Simulation summary

compound, case, method, remark, result
"(Gd, F)-codoped Hf₀.₅Zr₀.₅O₂ in the antipolar Pbca structure (12.5% cation and 6.25% anion substitution, respectively)", "unstressed, disorder represented by a single Hf₁₄Zr₁₄Gd₄O₆₀F₄ quasirandom cell", r2SCAN+rVV10, not checked against measurements, relative energy with respect to the ferroelectric Pca2_1 phase -12.4 meV per formula unit
the reaction cyclo[CH2CH2CH2CH2CH2CH2CH2CH2]* → cyclo[CH2CH2CH2CH2CH2CH2CH2CH]* + H* on Ir(100), -, harmonic transition-state theory on rev-vdW-DF2, this method missed its lab check on barriers, "decadic logarithm of the forward rate coefficient in s⁻¹ at 200 °C 9.0; decadic logarithm of the forward rate coefficient in s⁻¹ at 300 °C 9.6; decadic logarithm of the forward rate coefficient in s⁻¹ at 400 °C 10.1; log10(k_rev/s⁻¹) at 300 °C, per site at unit coverages 6.4; log10 of the reaction probability per gas-surface collision at 300 °C -0.1"